{"formula": "wurtzite gallium(III) nitride", "case": "Cd-Si pair (Cd(Ga)–Si(Ga)), charge +1, spin 1/2, about C1 symmetry, nucleus: Ga with 4 N at 1.92 to 1.99 Å, 1.95 Å from the atom with the most spin", "xc": "HSE06", "remark": "the isotropic part lacks core polarization", "A_iso(⁶⁹Ga) [MHz]": -95.4, "Ga-69 dipolar hyperfine constant A_dip (A∥ = A_iso + 2A_dip) [MHz]": 1.38}
{"formula": "beta-gallium(III) oxide", "case": "Ca-vacancy pair (Ca(Ga)–V(O)), charge +2, spin 1/2, on the Ga site with 4 O at a mean 1.84 Å and the O site with 3 Ga at a mean 1.91 Å, about C1 symmetry, nucleus: Ga with 4 O at 1.81 to 1.90 Å, 1.9 Å from the atom with the most spin", "xc": "DD-PBE0 on HSE06 geometries", "remark": "the isotropic part lacks core polarization", "A_iso(⁶⁹Ga) [MHz]": -72.6, "Ga-69 dipolar hyperfine constant A_dip (A∥ = A_iso + 2A_dip) [MHz]": -1.24}
{"formula": "cubic gallium(III) phosphide", "case": "Zn-H pair (Zn(Ga)–H(i)), charge -1, spin 1/2, about Cs symmetry, nucleus: Ga with 4 P at 2.36 Å, 3.89 Å from the atom with the most spin", "xc": "HSE06", "remark": "this charge is never the stable one; the isotropic part lacks core polarization", "A_iso(⁶⁹Ga) [MHz]": 93.1, "Ga-69 dipolar hyperfine constant A_dip (A∥ = A_iso + 2A_dip) [MHz]": 4.34}
{"formula": "zinc-blende GaAs", "sg": "F-43m", "case": "N on As's site next to O on As's site, charge 0, spin 1/2, about Cs symmetry, nucleus: Ga with 1 N at 2.07 Å and 2 As at 2.55 Å, with the most spin", "xc": "PBEsol on HSE06 geometries", "remark": "this charge is never the stable one; the isotropic part lacks core polarization", "A_iso(⁶⁹Ga) [MHz]": 1836, "Ga-69 dipolar hyperfine constant A_dip (A∥ = A_iso + 2A_dip) [MHz]": 55.9}